Simulation summary

According to PBEsol+D3(BJ), ZnO (P4/nmm, No. 129) (remark: doubtful) has a density of states within about 0.2 eV of the Fermi level of 0.058 states/eV per atom.
At the DFT-PBE level, ZnGeNAs (P3m1, No. 156) (5 GPa) shows a density of states within about 0.2 eV of the Fermi level of 0.510 states/eV per atom.
According to PW91, Ti (P6/mmm, No. 191) has a density of states within about 0.2 eV of the Fermi level of 0.997 states/eV per atom.
At the DFT-r2SCAN level, NdPt3 (Pm-3m) shows a density of states within about 0.2 eV of the Fermi level of 2.049 states/eV per atom, a mean Fermi velocity of 1.289 10⁵ m/s, a spin polarisation near the Fermi level of 76.83 % and a largest spin moment on one atom of 2.728 μB.
According to DFT-PBE, In2O (Pn-3m, No. 224) has a density of states within about 0.2 eV of the Fermi level of 0.545 states/eV per atom.
According to PW91, AuBe5-type ZrNi5 (biaxially strained by +2.4% in the (111) plane) has a density of states within about 0.2 eV of the Fermi level of 1.190 states/eV per atom, a spin polarisation near the Fermi level of -25.16 % and a largest spin moment on one atom of 0.293 μB.
According to DFT-r2SCAN, Bi2RuAlO6 (C2/m, No. 12) (3 GPa) (remark: doubtful) has a density of states within about 0.2 eV of the Fermi level of 0.189 states/eV per atom, a spin polarisation near the Fermi level of -89.24 % and a largest spin moment on one atom of 0.772 μB.
According to DFT-r2SCAN, L12 PdCu3 (Pm-3m, No. 221) has a density of states within about 0.2 eV of the Fermi level of 0.358 states/eV per atom.